Computed values

[hybrid DFT (HSE06)] Ga vacancy with added H near the interface of amorphous SiO2 on amorphous InGaZnO4 (model 2), 2.4 Å into the amorphous InGaZnO4 from interface 1 (remark: one site in one model; the defect moves or rebonds away from this site; includes a wider rearrangement of the stack; this method missed its lab check): ε(+2/0) − E_VBM, a-InGaZnO4 = 1.57 eV